In₀.₂₅Al₀.₂₅Ga₀.₅As₀.₂₅P₀.₇₅/AlAs heterojunction on a (110) GaP₀.₆₈₇₅Sb₀.₃₁₂₅ substrate / HSE06 + SOC / conduction band discontinuity ΔE_c (positive if higher in AlAs): -0.213 eV / valence band discontinuity ΔE_v (positive if higher in In₀.₂₅Al₀.₂₅Ga₀.₅As₀.₂₅P₀.₇₅): 0.122 eV / computed bandgap of In₀.₂₅Al₀.₂₅Ga₀.₅As₀.₂₅P₀.₇₅: 2.05 eV / computed bandgap of AlAs: 1.96 eV
Cd₀.₇₅Mg₀.₂₅S₀.₄₃₇₅Se₀.₅₆₂₅/CdₓMg₁₋ₓSe (x = 0.1875) heterojunction on a (110) ZnTe substrate / HSE06 + SOC / conduction band discontinuity ΔE_c (positive if higher in Cd₀.₁₈₇₅Mg₀.₈₁₂₅Se): 0.627 eV / valence band discontinuity ΔE_v (positive if higher in Cd₀.₇₅Mg₀.₂₅S₀.₄₃₇₅Se₀.₅₆₂₅): 0.260 eV / computed bandgap of Cd₀.₇₅Mg₀.₂₅S₀.₄₃₇₅Se₀.₅₆₂₅: 1.92 eV / computed bandgap of Cd₀.₁₈₇₅Mg₀.₈₁₂₅Se: 2.81 eV
Ba₀.₅Pb₀.₅Zr₀.₂₅Hf₀.₇₅O₃/SrZrO₃ heterojunction on a (001) BaSnO₃ substrate / a dielectric-dependent hybrid + SOC (remark: this method failed a lab check: barrier for electrons) / conduction band discontinuity ΔE_c (positive if higher in SrZrO₃): 0.622 eV
GaAs/Al₀.₆₈₇₅Ga₀.₃₁₂₅As₀.₆₈₇₅Sb₀.₃₁₂₅ heterojunction on a (001) GaAs substrate / HSE06 + SOC / conduction band discontinuity ΔE_c (positive if higher in Al₀.₆₈₇₅Ga₀.₃₁₂₅As₀.₆₈₇₅Sb₀.₃₁₂₅): 0.160 eV / valence band discontinuity ΔE_v (positive if higher in GaAs): -0.112 eV / computed bandgap of GaAs: 1.30 eV / computed bandgap of Al₀.₆₈₇₅Ga₀.₃₁₂₅As₀.₆₈₇₅Sb₀.₃₁₂₅: 1.35 eV
Ge/Si0.875Sn0.125 on Si0.1875Ge0.8125(110) / HSE06 + SOC / conduction band discontinuity ΔE_c (positive if higher in Si₀.₈₇₅Sn₀.₁₂₅): -0.304 eV / valence band discontinuity ΔE_v (positive if higher in Ge): 0.484 eV / computed bandgap of Ge: 0.662 eV / computed bandgap of Si₀.₈₇₅Sn₀.₁₂₅: 0.842 eV
AlₓGa₁₋ₓP (x = 0.0625)/AlₓGa₁₋ₓP (x = 0.875) heterojunction on a (001) GaP substrate / HSE06 + SOC / conduction band discontinuity ΔE_c (positive if higher in Al₀.₈₇₅Ga₀.₁₂₅P): -0.497 eV / valence band discontinuity ΔE_v (positive if higher in Al₀.₀₆₂₅Ga₀.₉₃₇₅P): 0.475 eV / computed bandgap of Al₀.₀₆₂₅Ga₀.₉₃₇₅P: 2.22 eV / computed bandgap of Al₀.₈₇₅Ga₀.₁₂₅P: 2.20 eV
ZnₓCd₁₋ₓTe (x = 0.0625)/Hg₀.₃₇₅Cd₀.₃₁₂₅Mg₀.₃₁₂₅Te heterojunction on a (001) CdTe substrate / HSE06 + SOC / conduction band discontinuity ΔE_c (positive if higher in Hg₀.₃₇₅Cd₀.₃₁₂₅Mg₀.₃₁₂₅Te): -0.196 eV / valence band discontinuity ΔE_v (positive if higher in Zn₀.₀₆₂₅Cd₀.₉₃₇₅Te): 0.00798 eV / computed bandgap of Zn₀.₀₆₂₅Cd₀.₉₃₇₅Te: 1.27 eV / computed bandgap of Hg₀.₃₇₅Cd₀.₃₁₂₅Mg₀.₃₁₂₅Te: 1.08 eV
Al₀.₉₃₇₅Ga₀.₀₆₂₅As₀.₁₈₇₅Sb₀.₈₁₂₅/AlₓGa₁₋ₓSb (x = 0.75) heterojunction on a (001) GaSb substrate / HSE06 + SOC / conduction band discontinuity ΔE_c (positive if higher in Al₀.₇₅Ga₀.₂₅Sb): 0.107 eV / valence band discontinuity ΔE_v (positive if higher in Al₀.₉₃₇₅Ga₀.₀₆₂₅As₀.₁₈₇₅Sb₀.₈₁₂₅): -0.180 eV / computed bandgap of Al₀.₉₃₇₅Ga₀.₀₆₂₅As₀.₁₈₇₅Sb₀.₈₁₂₅: 1.42 eV / computed bandgap of Al₀.₇₅Ga₀.₂₅Sb: 1.35 eV